When CoS2 (Pa-3) is measured, the saturation moment per atom is 0.27 μB (pyrite, given as unpaired electrons per Co, saturation magnetization). With PBEsol, we obtain for CoS2 (Pa-3, cubic) a net magnetic moment of 0.3 μB per atom.
With LDA, we obtain for Sn5InO3F3Br3 (P1, triclinic) (far configuration) (remark: doubtful: it includes the strain energy of another functional's geometry) an interaction energy of the pair (negative for attraction) of -0.383 eV.
With PBEsol+D3, we obtain for the (110) surface of Mg3Zn2In (P4/mmm) (9.2 Å film) (remark: doubtful) a density of states within about 0.2 eV of the Fermi level of 0.475 states/eV per atom.
With HSEsol, we obtain for AlNi5 (0 0 1) (Pmmn, orthorhombic) (film thickness 9.9 Å) a calculated band gap of 0.0 eV.
Calculations on a (100) film of LaNiCuSi2 (about 8 Å thick (on the ordered crystal's own axes), with Zn for the outermost Cu) with r2SCAN yield a work function of 3.9 eV.
Calculations on Ag2FeLa5 (Pbam, orthorhombic) with PBEsol yield a bulk modulus of 44 GPa.
With PBEsol, we obtain for a neutral vacant Se site in Pb2SeTe (I41/amd, tetragonal) (32-atom supercell, referenced to the pure elements) (remark: doubtful) a formation energy of 2.3 eV.
With HSE06, we obtain for Pd-site Cu in PdPt3CaB (P6/mmm, hexagonal) (substituted fraction x = 1/6) a density of states within about 0.4 eV of the Fermi level of 0.316 states/eV per atom.